- Sc-Al compound ScAl [Pm3̄m], vacancy-mediated sodium diffusion, substitutional on the Sc site, paired with V_Sc: r²SCAN Bader charge on Na in the most stable configuration 0.75 e, Na magnetic moment in the lowest-energy configuration 0 Bohr magnetons, defect-induced volume change upon relaxation, lowest-energy state -6.6 Å³, nearest sodium-aluminum separation in the lowest-energy state 2.96 angstrom, nearest sodium-scandium separation in the lowest-energy state 3.27 angstrom